{"formula": "GaBAsSb", "sg": "Pmm2, #25", "xc": "DFT (PBEsol)", "computed band gap [eV]": 0.0}
{"formula": "Sn5CdSe6", "sg": "C2/m, #12", "xc": "HSE06 hybrid DFT", "computed band gap [eV]": 0.4}